First-principles data

HSE06 on r²SCAN geometries predicts that a Ga atom (bonded to 4 O; 2.55 Å from the defect) at interstitial H (charge -1; as H on metal; nearest metals Ga at 1.6 Å, Ga at 1.8 Å, Ga at 2.6 Å, Zn at 2.7 Å and Zn at 3.4 Å) in amorphous InGaZnO4 of low density (5.24 g/cm³) (remark: such values missed their lab check; a learned potential made the glass; usually not the lowest form at this charge; the sign means little, as η is near 1) has a quadrupole coupling C_Q of ⁷¹Ga of 6.6 MHz.